Computed values

## ε-dititanium nitride (P4_2/mnm)
HSE06 results
D(E) averaged from about 0.4 eV below to about 0.4 eV above EF: 0.347 states/eV per atom

## Cu2TeBr6 (R-3)
rVV10 results
GH: 8.04 GPa
Young's modulus (Voigt–Reuss–Hill average): 21.30 GPa
elastic constant C11: 41.17 GPa
elastic constant C12: 18.68 GPa
elastic constant C13: 11.30 GPa

## Hf4MoPd3 (1 1 0) (P4/mmm), 6.9 Å slab
HSE06 results
remark: doubtful: it includes the strain energy of another functional's geometry
E_surf: 1.84 J/m²

## Sr2Pd4Zn5 (Fmmm), neutral Zn vacancy defect (site 3 of 3), 33-site supercell, all Δμ = 0 relative to the elemental phases
PBEsol results
formation enthalpy: 1.33 eV

## V2Al3 (0 0 1) (P4_132), 10.0 Å slab
r²SCAN results
mean nearest-neighbour distance: 2.547 Å
distance between the top and bottom atomic planes of the slab: 9.160 Å
shortest interatomic distance: 2.308 Å

## GdNi2 (Fd-3m), Ca substituting for Gd, 25% Ca
PBEsol results
cell parameter a: 7.073 Å
⟨d⟩ from the doped site to its 16 NNs: 2.968 Å
relative variation of the volume per atom: -0.176 %

## Cr (chromium metal) (Pm-3n), (0 0 1) face, 8.4 Å slab
vdW-DF3-opt2 results
remark: doubtful: it includes the strain energy of another functional's geometry
E_surf: 3.82 J/m²
measured: Cr (bcc, Im-3m): mean surface energy = 2.2 J/m²

## RbKBi2O4 (C2), (100) surface, 16.3 Å film
HISS+SOC results
calculated minimum direct band gap: 3.328 eV